Simulation summary

formula	symmetry	method	remark	mixing energy relative to La<sub>2</sub>PtCu<sub>3</sub> and La<sub>2</sub>PtAg<sub>3</sub> in the Pmm2 structure [meV atom⁻¹]
La4Pt2Cu5Ag	Fmm2	rev-vdW-DF2	doubtful: it includes the strain energy of another functional's geometry	2.065